Computed values

compound	symmetry	theory	a [Å]	c-axis lattice parameter [Å]	ρ [g/cm3]	mean NN distance [Å]	minimum first-shell distance around O [Å]	distance from oxygen to the furthest atom in its first coordination sphere [Å]
CdB2ZrO6	R-3, no. 148	GGA-PBE	4.946	15.95	4.737	1.556	1.386	1.386